Computed values

Compound, Space group, Method, Formation energy [eV per atom]
TiNb3S8, C2/m, vdW-DF3-opt2, -1.28
ZrVS₄, "Cm, monoclinic", rVV10, -1.18
Ge3N2, R-3m, HSE06, 0.64
ordered Mg₀.₂₅Cd₀.₇₅S₀.₅Se₀.₅, "R3m, rhombohedral", r²SCAN+rVV10, -0.94
CuPtAl₂, "Cmmm, orthorhombic", r²SCAN+SOC, -0.63
PbGe₂Si₂, "R3m, rhombohedral", r²SCAN, 0.23
ordered In₂Si₀.₅Ge₁.₅O₇, "P1, triclinic", HSE06, -1.85
kesterite Cu₂CdGeS₄, -, PET-OMat-S (machine-learned potential), -0.40